r2SCAN+rVV10 run on amorphous SiO₂ surface with an OH density of 4.1 nm⁻², reaction C5H15N2Si* + H* → CH4 + C4H12N2Si* at a full inhibitor layer of tris(dimethylamino)(methyl)silane (bound by SiMe(NMe2)3 + H* → SiC5H15N2* + C2H7N; 1.4 per nm²), 1.45 nm² cell (remark: one patch of a glass that a learned potential made; the saddle may be that of another motion; the slab has a lower form) finished: transition-state Bader charge of the reacting O atom = -1.60 e, transition-state Bader charge of the reacting H atom = 0.07 e, transition-state Bader charge of the reacting Si atom = 3.11 e, transition-state Bader charge of the reacting C atom = -0.07 e